DFT results

Q: What does PBEsol give for SrPtSn (space group P-62m)?
A: The shear modulus is 36 GPa and the Young's modulus is 95 GPa.

Q: What does r2SCAN give for Al2Mo3N6 (space group P63/mcm)?
A: The shear modulus is 204 GPa and the Young's modulus is 495 GPa.

Task: estimate the r2SCAN result for CsErS2 (space group R-3m).
Answer: shear modulus 29 GPa and Young's modulus 72 GPa

Task: estimate the r2SCAN result for Hf2TiGe2 (space group P4/mbm).
Answer: shear modulus 94 GPa and Young's modulus 231 GPa

Q: What does r2SCAN give for La2ZnGeO2 (space group P63/mmc)?
A: The shear modulus is 57 GPa and the Young's modulus is 142 GPa.

Q: What does r2SCAN+rVV10 give for Bi2In7Se12 (space group R-3m)?
A: The shear modulus is 14 GPa and the Young's modulus is 36 GPa.

Q: What does r2SCAN give for TaW6N8 (space group P63/mmc)?
A: The shear modulus is 225 GPa and the Young's modulus is 556 GPa.

Q: What does r2SCAN give for ZrGa2Ge (space group Cmcm)?
A: The shear modulus is 74 GPa and the Young's modulus is 180 GPa.

Q: What does r2SCAN give for ZnAl2GeAs4 (space group I-42m)?
A: The shear modulus is 44 GPa and the Young's modulus is 110 GPa.

Task: estimate the r2SCAN+rVV10 result for Sr3AlHO4 (space group I4/mcm).
Answer: shear modulus 63 GPa and Young's modulus 155 GPa

Task: estimate the r2SCAN result for Li2ScMg15Ge9 (space group F222).
Answer: shear modulus 39 GPa and Young's modulus 94 GPa

Q: What does r2SCAN+U give for ordered Cs0.5Rb0.5VF3 (space group P63/mmc)?
A: The shear modulus is 16 GPa and the Young's modulus is 41 GPa.

Task: estimate the r2SCAN result for ordered BaSc2OsSn0.5Ge0.5 (space group Pmma).
Answer: shear modulus 32 GPa and Young's modulus 79 GPa

Task: estimate the r2SCAN+rVV10 result for Cs10Ag5MnTa4Te20 (space group C2/c).
Answer: shear modulus 5 GPa and Young's modulus 13 GPa

Q: What does r2SCAN+rVV10 give for lanthanum niobate (LaNbO4) (space group C2/c)?
A: The shear modulus is 55 GPa and the Young's modulus is 144 GPa.

Task: estimate the r2SCAN result for Sr2Th3Hf5N10 (space group C2/m).
Answer: shear modulus 130 GPa and Young's modulus 319 GPa

Task: estimate the r2SCAN result for NdCuO3 (space group R-3c).
Answer: shear modulus 88 GPa and Young's modulus 228 GPa

Q: What does r2SCAN+rVV10 give for ordered BeGe0.5Si0.5As2 (space group Pc)?
A: The shear modulus is 61 GPa and the Young's modulus is 146 GPa.

Task: estimate the r2SCAN result for Sc7Hf12TiMo4N24 (space group P1).
Answer: shear modulus 164 GPa and Young's modulus 407 GPa

Q: What does r2SCAN+U give for Mg3CoV4P16O48 (space group P2)?
A: The shear modulus is 44 GPa and the Young's modulus is 108 GPa.

Q: What does r2SCAN give for ordered Ca2Sn0.5Ge0.5 (space group P21/m)?
A: The shear modulus is 20 GPa and the Young's modulus is 51 GPa.

Q: What does r2SCAN give for TaMoN (space group P4/nmm)?
A: The shear modulus is 184 GPa and the Young's modulus is 465 GPa.

Q: What does r2SCAN+rVV10 give for CsMgTeBr (space group P-42m)?
A: The shear modulus is 9 GPa and the Young's modulus is 23 GPa.

Task: estimate the r2SCAN result for scandium borate (ScBO3) (space group Pnma).
Answer: shear modulus 79 GPa and Young's modulus 205 GPa

Q: What does r2SCAN give for calcium pyrotantalate (Ca2Ta2O7) (space group Fd-3m)?
A: The shear modulus is 108 GPa and the Young's modulus is 266 GPa.

Task: estimate the r2SCAN+rVV10 result for Sr3Ge2Si2Te (space group I-42m).
Answer: shear modulus 21 GPa and Young's modulus 53 GPa

Task: estimate the r2SCAN result for MgSc2Si2O8 (space group P21/c).
Answer: shear modulus 65 GPa and Young's modulus 165 GPa

Q: What does r2SCAN+rVV10 give for Sc3Sb2Te (space group Immm)?
A: The shear modulus is 44 GPa and the Young's modulus is 109 GPa.

Q: What does r2SCAN give for V6Mo5Ru (space group Immm)?
A: The shear modulus is 94 GPa and the Young's modulus is 251 GPa.

Q: What does r2SCAN+rVV10 give for bismuth iron garnet (Bi3Fe5O12)?
A: The shear modulus is 61 GPa and the Young's modulus is 162 GPa.

Q: What does r2SCAN give for monoclinic aluminum niobate?
A: The shear modulus is 82 GPa and the Young's modulus is 216 GPa.

Q: What does r2SCAN give for HfNb5S8 (space group Pm)?
A: The shear modulus is 56 GPa and the Young's modulus is 138 GPa.